Formula	Theory	Remark	Reaction energy for separately adsorbed reactants and products [eV]
elementary step cyclo[CH(O)CH₂CH₂CHCHCH]* → cyclo[CCHCH(O)CH₂CH₂CH]* + H* on the Ru(0001) surface	rev-vdW-DF2	not checked against measurements	0.04
decomposition of surface-bound BHF₂ to surface-bound BF₂ and hydrogen adatom on Mo(111)	r²SCAN+rVV10//rev-vdW-DF2	not checked against measurements	-0.18